First-principles data

Within r²SCAN, the recoil ejection of Cl from the surface of initially clean asymmetric-dimer Si(100)-p(2×2) with Cl added to a coverage of 3.4 × 10¹⁴ atoms/cm² (topmost Cl, bonded to 1 surface Si atom, initial velocity along the outward normal, 1.18 nm² supercell, T = 0 K) (remark: this method missed its lab check on differences between elements' cohesive energies) is found to have a ΔE for removal of neutral Cl to infinity (all atoms frozen) of 4.07 eV.